Compound, Space group, Case, Method, Remark, Result
hcp Co, -, iridium on a lattice site, DFT-PBEsol, the same calculation in RPBE missed its lab check, "relaxation volume ΔV_rel 4.7 Å3; dE_f/dε for biaxial strain in the (001) plane, tension positive -111 meV/%; dE_f/dε (uniaxial stress ∥ [100], tensile ε > 0) -33 meV/%"
MnP-type NiSi, -, niobium substitutional on nickel, DFT-r2SCAN, not checked against measurements, "relaxation volume ΔV_rel 12.3 Å3; dE_f/dε for biaxial strain in the (001) plane, tension positive -102 meV/%; dE_f/dε (uniaxial stress ∥ [100], tensile ε > 0) -67 meV/%"
beta-Ga2O3, -, "tantalum substitutional on gallium, ground-state structure at each charge state q", DFT-r2SCAN, not checked against measurements, "relaxation volume (charge state +2, electron reservoir at the VBM) 5.8 Å3; ΔV_rel (q = +2, E_F = E_C) 20.2 Å3; gradient of formation energy against tensile biaxial strain, (001) plane, charge +2, p-type limit (E_F at VBM) -72 meV/%; strain derivative of the defect formation energy under uniaxial tension along [100], charge state +2, Fermi level at the VBM 8 meV/%"
intermetallic RhAl, Pm-3m, titanium substitutional on rhodium, DFT-r2SCAN, it's magnetic in only some functionals, relaxation volume in a 216-site supercell 5.5 Å3; d_min(defect–Al) 2.64 Å; Bader net charge of the titanium atom forming the defect 0.86 e; Ti defect site moment along the supercell's total magnetic moment 1.28 μB
InGaZnO4, P2/m, "Sn on In's site next to a vacancy of Ga, with its cations ordered, in its lowest form at each charge", DFT-r2SCAN, not checked against measurements, "relaxation volume (charge state -2, electron reservoir at the VBM) 0.9 Å3; ΔV_rel (q = -2, E_F = E_C) -5.4 Å3; gradient of formation energy against tensile biaxial strain, (001) plane, charge -2, p-type limit (E_F at VBM) -146 meV/%; strain derivative of the defect formation energy under uniaxial tension along [100], charge state -2, Fermi level at the VBM -12 meV/%"
bixbyite In2O3, -, "ruthenium substitutional on indium, ground-state structure at each charge state q", DD-r²SCAN, not checked against measurements, "relaxation volume (charge state +2, electron reservoir at the VBM) -4.2 Å3; ΔV_rel (q = +2, E_F = E_C) 7.2 Å3"
rocksalt TaC, Fm-3m, silicon substitutional on tantalum, DFT-r2SCAN, not checked against measurements, "relaxation volume ΔV_rel -3.4 Å3; dE_f/dε for biaxial strain in the (001) plane, tension positive 118 meV/%; dE_f/dε (uniaxial stress ∥ [100], tensile ε > 0) 50 meV/%"
titanium silicide TiSi, Pnma, "diffusion of interstitial oxygen, rate-limiting transition state for 3D diffusion, O with 1 Si and 2 Ti neighbors", DFT-r2SCAN, "rough, from a coarse k-mesh", relaxation volume ΔV_rel 11.9 Å3
HfZrO4, Pc, "W on Hf's site next to interstitial H, an ordered alloy, in its lowest form at each charge", DD-r²SCAN, not checked against measurements, defect relaxation volume for q = 0 -1.8 Å3
baddeleyite-type HfO2, -, "manganese substitutional on hafnium, ground-state structure at each charge state q", DD-r²SCAN, not checked against measurements, defect relaxation volume for q = 0 -5.2 Å3
rutile GeO2, P42/mnm, "nickel substitutional on germanium, ground-state structure at each charge state q", DD-r²SCAN, not checked against measurements, "defect relaxation volume for q = 0 -2.1 Å3; slope of the defect formation energy versus biaxial strain in the (001) plane (tensile positive) for charge state 0 50 meV/%; formation energy change per unit tensile strain under [100] uniaxial stress, defect charge 0 13 meV/%"
aluminum nitride AlN, -, "cobalt in an interstitial position, in the energetically most favorable arrangement on its migration route", DFT-r2SCAN, not checked against measurements, "relaxation volume (charge state +1, electron reservoir at the VBM) 8.5 Å3; ΔV_rel (q = +1, E_F = E_C) 15.3 Å3"
θ-Al2O3, C2/m, "vacancy of Al next to interstitial H, in its lowest form at each charge", DFT-r2SCAN, not checked against measurements, "relaxation volume (charge state -2, electron reservoir at the VBM) -1.8 Å3; ΔV_rel (q = -2, E_F = E_C) -16.1 Å3; gradient of formation energy against tensile biaxial strain, (001) plane, charge -2, p-type limit (E_F at VBM) 211 meV/%; strain derivative of the defect formation energy under uniaxial tension along [100], charge state -2, Fermi level at the VBM -38 meV/%"
zincblende BN, -, "boron on the nitrogen site, ground-state structure at each charge state q", DFT-HSE06, not checked against measurements, "relaxation volume (charge state -2, electron reservoir at the VBM) 5.6 Å3; ΔV_rel (q = -2, E_F = E_C) 4.5 Å3; gradient of formation energy against tensile biaxial strain, (001) plane, charge -2, p-type limit (E_F at VBM) -219 meV/%; strain derivative of the defect formation energy under uniaxial tension along [110], charge state -2, Fermi level at the VBM -111 meV/%"
zinc oxide ZnO, -, "arsenic substitutional on oxygen, ground-state structure at each charge state q", DFT-r2SCAN, not checked against measurements, "relaxation volume (charge state -1, electron reservoir at the VBM) 15.1 Å3; ΔV_rel (q = -1, E_F = E_C) 13.5 Å3; gradient of formation energy against tensile biaxial strain, (001) plane, charge -1, p-type limit (E_F at VBM) -131 meV/%; strain derivative of the defect formation energy under uniaxial tension along [100], charge state -1, Fermi level at the VBM -34 meV/%"
intermetallic Al4Ca, I4/mmm, aluminum interstitial, DFT-r2SCAN, -, relaxation volume in a 180-site supercell 23.8 Å3; d_min(defect–Al) 2.59 Å
beta-Si3N4, P63/m, "Cr on Si's site, in its lowest form at each charge", DFT-HSE06, not checked against measurements, "relaxation volume (charge state -1, electron reservoir at the VBM) 7.6 Å3; ΔV_rel (q = -1, E_F = E_C) 5.4 Å3"
diamond cubic Si, Fd-3m, "B on Si's site next to Te on Si's site, in its lowest form at each charge", DFT-HSE06, -, "relaxation volume (charge state +1, electron reservoir at the VBM) -3.9 Å3; ΔV_rel (q = +1, E_F = E_C) -6.8 Å3; gradient of formation energy against tensile biaxial strain, (001) plane, charge +1, p-type limit (E_F at VBM) 30 meV/%; strain sensitivity of the defect formation energy under [110] uniaxial tensile stress, signed minimum over orientations (q = +1, Fermi level at VBM) 7 meV/%; maximum strain derivative of the defect formation energy over orientations, uniaxial tension along [110], charge state +1, Fermi level at the VBM 22 meV/%"
C-type Y2O3, -, "silicon substitutional on yttrium, ground-state structure at each charge state q", DFT-HSE06, not checked against measurements, "relaxation volume (charge state +2, electron reservoir at the VBM) -9.3 Å3; ΔV_rel (q = +2, E_F = E_C) 0.0 Å3"
gallium arsenide GaAs, -, "arsenic monovacancy complexed with hydrogen in an interstitial position, ground-state structure at each charge state q", DFT-r2SCAN, -, "defect relaxation volume for q = 0 -9.7 Å3; biaxial strain coefficient of the defect formation energy ((001) plane, tensile positive), lowest value over all orientations, charge state 0 -5 meV/%; (dE_f/dε_∥)_max over orientations, (001) biaxial strain, tension positive, q = 0 160 meV/%; minimum ∂E_form/∂ε over orientations, uniaxial tension along [110] with lateral relaxation, charge state 0 -23 meV/%; highest slope of formation energy vs. tensile strain among defect orientations, uniaxial stress along [110], charge 0 136 meV/%"
intermetallic NiAl, Pm-3m, phosphorus substitutional on nickel, DFT-r2SCAN, -, relaxation volume in a 216-site supercell 5.3 Å3; d_min(defect–Al) 2.55 Å; Bader net charge of the phosphorus atom forming the defect -2.01 e
4H-SiC, P63mc, "B on C's site next to B on Si's site, in its lowest form at each charge", DD-r²SCAN, not checked against measurements, "defect relaxation volume for q = 0 0.2 Å3; slope of the defect formation energy versus biaxial strain in the (001) plane (tensile positive) for charge state 0 5 meV/%; minimum ∂E_form/∂ε over orientations, uniaxial tension along [100] with lateral relaxation, charge state 0 -7 meV/%; highest slope of formation energy vs. tensile strain among defect orientations, uniaxial stress along [100], charge 0 6 meV/%"
alpha-Ti, -, "tin on a lattice site complexed with the vacancy, in the energetically most favorable arrangement on its migration route", DFT-r2SCAN, a rival form or path lies close; the same calculation in PBEsol missed its lab check, relaxation volume ΔV_rel -3.0 Å3
intermetallic RuAl, Pm-3m, "B trapped at a vacancy of Al, B coordination: 8 Ru + 6 Al", DFT-r2SCAN, "rough, from a coarse k-mesh", relaxation volume ΔV_rel -6.6 Å3
fluorite-type CoSi2, Fm-3m, indium substitutional on silicon, DFT-r2SCAN, not checked against measurements, "relaxation volume ΔV_rel 10.6 Å3; dE_f/dε for biaxial strain in the (001) plane, tension positive -104 meV/%; dE_f/dε (uniaxial stress ∥ [100], tensile ε > 0) -33 meV/%"
titanium nitride TiN, Fm-3m, "diffusion of interstitial hydrogen, highest saddle point along the three-dimensional migration path, H with 1 N in its first coordination shell", DFT-r2SCAN, "rough, from a coarse k-mesh", relaxation volume ΔV_rel 3.5 Å3
hexagonal La2O3, P-3m1, "hydrogen in an interstitial position complexed with an oxygen interstitial, ground-state structure at each charge state q", DFT-r2SCAN, the same atoms are lower as another defect; the pair may not be bound; not checked against measurements, "relaxation volume (charge state +2, electron reservoir at the VBM) 22.8 Å3; ΔV_rel (q = +2, E_F = E_C) 23.4 Å3"
nickel silicide Ni3Si, Pm-3m, "B trapped at a vacancy of Ni, B coordination: 8 Ni + 4 Si", DFT-r2SCAN, "rough, from a coarse k-mesh", relaxation volume ΔV_rel -3.3 Å3
wurtzite GaN, P63mc, "interstitial F next to interstitial H, in its lowest form at each charge", DFT-HSE06, not checked against measurements, "defect relaxation volume for q = 0 12.7 Å3; slope of the defect formation energy versus biaxial strain in the (001) plane (tensile positive) for charge state 0 -114 meV/%; minimum ∂E_form/∂ε over orientations, uniaxial tension along [100] with lateral relaxation, charge state 0 -42 meV/%; highest slope of formation energy vs. tensile strain among defect orientations, uniaxial stress along [100], charge 0 -37 meV/%"
cubic BAs, -, "arsenic monovacancy, ground-state structure at each charge state q", DD-r²SCAN, the same atoms are lower as another defect; the spin is unsure; not checked against measurements, "relaxation volume (charge state -1, electron reservoir at the VBM) -2.3 Å3; ΔV_rel (q = -1, E_F = E_C) -1.2 Å3; (dE_f/dε_∥)_min over orientations, (001) biaxial strain, tension positive, q = -1, E_F = E_VBM -11 meV/%; max. slope of formation energy vs. (001) biaxial tensile strain across orientational variants of the defect, q = -1, E_F = VBM 53 meV/%; strain sensitivity of the defect formation energy under [110] uniaxial tensile stress, signed minimum over orientations (q = -1, Fermi level at VBM) -5 meV/%; maximum strain derivative of the defect formation energy over orientations, uniaxial tension along [110], charge state -1, Fermi level at the VBM 26 meV/%"
diamond (C), -, "arsenic on a lattice site complexed with oxygen on a lattice site, ground-state structure at each charge state q", DFT-r2SCAN, -, "relaxation volume (charge state +1, electron reservoir at the VBM) 12.7 Å3; ΔV_rel (q = +1, E_F = E_C) 13.6 Å3; (dE_f/dε_∥)_min over orientations, (001) biaxial strain, tension positive, q = +1, E_F = E_VBM -799 meV/%; max. slope of formation energy vs. (001) biaxial tensile strain across orientational variants of the defect, q = +1, E_F = VBM -323 meV/%; strain sensitivity of the defect formation energy under [110] uniaxial tensile stress, signed minimum over orientations (q = +1, Fermi level at VBM) -486 meV/%; maximum strain derivative of the defect formation energy over orientations, uniaxial tension along [110], charge state +1, Fermi level at the VBM -47 meV/%"
alpha-quartz SiO2, -, "boron substitutional on silicon complexed with a phosphorus substitutional on silicon, ground-state structure at each charge state q", DD-r²SCAN, not checked against measurements, "defect relaxation volume for q = 0 -15.4 Å3; slope of the defect formation energy versus biaxial strain in the (001) plane (tensile positive) for charge state 0 67 meV/%; minimum ∂E_form/∂ε over orientations, uniaxial tension along [100] with lateral relaxation, charge state 0 23 meV/%; highest slope of formation energy vs. tensile strain among defect orientations, uniaxial stress along [100], charge 0 37 meV/%"